We ran transition-state theory on rev-vdW-DF2//r2SCAN+rVV10 on the reaction O-H* + CoCp(CO)2 → O-Co(CO)2* + CpH (CoCp(CO)2 = dicarbonyl(cyclopentadienyl)cobalt) at a full inhibitor layer of bis(dimethylamino)dimethylsilane (bound by SiMe2(NMe2)2 + H* → SiC4H12N* + C2H7N; 2.1 per nm²), less one molecule per cell, on amorphous SiO₂ surface with an OH density of 4.1 nm⁻² (at a gas pressure of 10 Pa, in a 1.45 nm² simulation cell) (remark: not checked against measurements; one patch of a glass that a learned potential made; the reference layer relaxed to a lower form; the slab has a lower form; with estimated vibrations) and found that its log k (base 10, k in s⁻¹) for the surface reaction from the adsorbed state at 250 °C is -6.4. When the reaction O-[C5H10F3Si]* + MoO2Cl2 → O-MoO2Cl* + [C5H10F3Si]Cl at a full inhibitor layer of (dimethylamino)dimethyl(3,3,3-trifluoropropyl)silane (bound by SiMe2(C2H4CF3)(NMe2) + H* → SiC5H10F3* + C2H7N; 1.8 per nm²), less one molecule per cell, on amorphous Al₂O₃ surface with an OH density of 7.2 nm⁻² (at a gas pressure of 10 Pa, in a 1.11 nm² simulation cell) is calculated with transition-state theory on ωB97M-V//r2SCAN+rVV10 (remark: not checked against measurements; one patch of a glass that a learned potential made; the slab has a lower form; with estimated vibrations), the log k (base 10, k in s⁻¹) for the surface reaction from the adsorbed state at 400 °C is 0.8.